ordered Ba₀.₅Ca₀.₅Mg₂Bi₂ in P2/m, monoclinic by DFT (PBE) -> reciprocal of the direction-averaged inverse hole effective mass 0.104 m₀
ordered Ge₀.₄Si₀.₆ in C2/m, monoclinic by DFT (PBEsol) -> volume 21.2 Å3/atom
spinel CdIn₂O₄, +1.6% biaxial strain in the (001) plane by PET-MAD-S 1.6 (machine-learned potential) -> strain energy E_s 2.731 meV atom⁻¹, average in-plane normal stress (+ tensile, − compressive) 1.946 GPa
ordered Cd₀.₂Hg₀.₈S in I4̄m2, tetragonal by PET-OMat-S (machine-learned potential) -> formation energy -0.23 eV/atom